Simulation summary

When an O atom (bonded to S, and to Ru of the surface; one of 2 alike) of intact adsorbed MeSO3H on clean Ru(0001) surface (coverage 0.99 per nm²) is calculated with RPBE ΔSCF on r2SCAN+rVV10 geometries (remark: its lab check passed, but had no case like this; at best metastable, as a reacted form is lower), the core-level O 1s binding energy (from the Fermi level, calibrated to one measured line) is 532.69 eV.

We ran HSE06 ΔSCF on r2SCAN+rVV10 geometries on an O atom (in C6O6W; bonded to C, and to Si of the surface) of reacted W(CO)6 (inserted into a surface Si-N bond) on amorphous Si3N4 with 4.3 NH2 and 4.3 NH per nm² (coverage 0.86 per nm²) (remark: its lab check passed, but had no case like this; one small patch, and a learned potential made the glass; the surface is metastable, as it has a lower form; other products may be lower) and found that its core-level O 1s binding energy (from the vacuum level of the adsorbate-free surface, calibrated to one measured line) is 536.13 eV.

When a surface O atom (bonded to 2 Al, and to Mo of the adsorbate; level with the adsorbate-free surface's top heavy atom; one of 3 alike) beside the adsorbed product of the step O-H* + (O)2MoF4* → (O)3MoF3* + HF (earlier: MoF6 binds at O-H and loses F as HF, then the grafted group loses F as HF to another O-H) on hydroxylated (0001) surface of α-Al2O3 with a bridging OH density of 15.3 nm⁻² (coverage 0.73 per nm²) is calculated with r2SCAN ΔSCF on r2SCAN+rVV10 geometries (remark: its lab check passed, but had no case like this; the product may have lower forms), the core-level O 1s binding energy (from the vacuum level of the adsorbate-free surface, calibrated to one measured line) is 534.95 eV, the core-level O 1s binding-energy shift (relative to the substrate's own line) is 0.71 eV, the initial-state part of the O 1s shift (relative to the substrate's own line) is 1.43 eV and the final-state (screening) part of the O 1s shift (relative to the substrate's own line) is -0.72 eV.

We ran HSE06 ΔSCF on r2SCAN+rVV10 geometries on a surface O atom (bonded to H and Si, and to Hf of the adsorbate; level with the adsorbate-free surface's top heavy atom) beside the adsorbed product of the step O-H* + HfCl4 → O-HfCl3* + HCl on Si(100)-(2×1), with one OH and one H on each dimer, and every OH on the same side of the row (coverage 0.85 per nm²) (remark: its lab check passed, but had no case like this; the product may have lower forms) and found that its core-level O 1s binding energy (from the vacuum level of the adsorbate-free surface, calibrated to one measured line) is 537.29 eV.

We ran r2SCAN ΔSCF on r2SCAN+rVV10 geometries on a surface O atom (bonded to H and Si, and to Sn of the adsorbate; 0.3 Å below the adsorbate-free surface's top heavy atom; one of 2 alike) beside intact adsorbed SnF4 on α-cristobalite SiO2(101) surface with 4.9 single silanol groups per nm² (coverage 0.61 per nm²) (remark: its lab check passed, but had no case like this) and found that its core-level O 1s binding energy (from the vacuum level of the adsorbate-free surface, calibrated to one measured line) is 539.73 eV, its core-level O 1s binding-energy shift (relative to the substrate's own line) is 1.76 eV, its initial-state part of the O 1s shift (relative to the substrate's own line) is 1.53 eV and its final-state (screening) part of the O 1s shift (relative to the substrate's own line) is 0.23 eV.

We ran r2SCAN ΔSCF on r2SCAN+rVV10 geometries on a surface O atom (bonded to 2 Hf, and to C of the adsorbate; level with the adsorbate-free surface's top heavy atom) beside intact adsorbed acetylacetone (enol) on bare monoclinic HfO2(-111) (coverage 0.76 per nm²) (remark: its lab check passed, but had no case like this; at best metastable, as a reacted form is lower) and found that its core-level O 1s binding energy (from the vacuum level of the adsorbate-free surface, calibrated to one measured line) is 536.52 eV, its core-level O 1s binding-energy shift (relative to the substrate's own line) is 1.04 eV, its initial-state part of the O 1s shift (relative to the substrate's own line) is 0.35 eV and its final-state (screening) part of the O 1s shift (relative to the substrate's own line) is 0.69 eV.

We ran r2SCAN ΔSCF on r2SCAN+rVV10 geometries on a surface O atom (bonded to Ga, and to C of the adsorbate; 0.2 Å below the adsorbate-free surface's top heavy atom) beside intact adsorbed CF2 on clean amorphous InGaZnO4 (coverage 0.86 per nm²) (remark: its lab check passed, but had no case like this; one small patch, and a learned potential made the glass; at best metastable, as a reacted form is lower; a bond of the surface opens) and found that its core-level O 1s binding energy (from the vacuum level of the adsorbate-free surface, calibrated to one measured line) is 537.36 eV, its core-level O 1s binding-energy shift (relative to the substrate's own line) is 1.32 eV, its initial-state part of the O 1s shift (relative to the substrate's own line) is 0.24 eV and its final-state (screening) part of the O 1s shift (relative to the substrate's own line) is 1.08 eV.

When an O atom (bonded to C and Al, and to Rh of the surface) of intact adsorbed AlMe2(OiPr) on clean Rh(111) surface (coverage 1.01 per nm²) is calculated with RPBE ΔSCF on r2SCAN+rVV10 geometries (remark: its lab check passed, but had no case like this; partly dissociated, with a bond stretched by over 18%; at best metastable, as a reacted form is lower), the core-level O 1s binding energy (from the Fermi level, calibrated to one measured line) is 530.99 eV.

When a surface O atom (bonded to H and Si; accepting an H bond from O, donating an H bond to O; level with the surface's top heavy atom; one of 12 alike) of OH-terminated 4H-SiC(0001) (one OH per surface Si atom) is calculated with HSE06 ΔSCF on r2SCAN+rVV10 geometries (remark: an idealized termination), the core-level O 1s binding energy (from the vacuum level, calibrated to one measured line) is 536.80 eV.

We ran PBEsol ΔSCF on r2SCAN+rVV10 geometries on an O atom (bonded to C) of intact adsorbed CO on clean Ir(111) surface (coverage 0.98 per nm²) and found that its core-level O 1s binding energy (from the Fermi level, calibrated to one measured line) is 532.11 eV.

We ran RPBE ΔSCF on r2SCAN+rVV10 geometries on an O atom (bonded to H and C) of gaseous formic acid (HCOOH) (isolated molecule) and found that its core-level O 1s binding energy (from the vacuum level, calibrated to one measured line) is 540.65 eV and its core-level O 1s binding-energy shift (relative to O bonded to 2 H in gaseous H2O) is 0.75 eV.

We ran HSE06 ΔSCF on r2SCAN+rVV10 geometries on a surface O atom (bonded to 4 Zr; 2.1 Å below the surface's top heavy atom; one of 6 alike) of bare monoclinic-phase ZrO2 (-111) substrate (remark: its lab check passed, but had no case like this) and found that its core-level O 1s binding energy (from the vacuum level, calibrated to one measured line) is 535.08 eV and its core-level O 1s binding-energy shift (relative to the substrate's own line) is -0.09 eV.